According to r²SCAN+rVV10, P-4m2 AlGaAs2(100) [zincblende (110)] on I-42d CuAlSe2(110) has a work of separation of 1.55 J/m², a shortest distance across of 2.33 Å and an interface dipole of -0.05 eV.
At the r²SCAN+rVV10 level, a film of Cu (111) on TiSi (001) (remark: this method failed its lab check) shows a work of separation of 2.96 J/m², a work of adhesion (at most twice the metal's surface energy) of 2.96 J/m² and a contact angle of 54 degrees.
According to r²SCAN+rVV10, Pm-3m ScRh3 (110) deposited on F-43m BeTe (110) (remark: this method failed a lab check: work of separation) has a work of separation of 2.35 J/m².
At the r²SCAN+rVV10 level, P4/nmm BiOCl (001) deposited on P21/c Ba2Bi2O5 (100) shows a work of separation of 0.34 J/m², a shortest distance across of 2.08 Å and an interface dipole of 1.89 eV.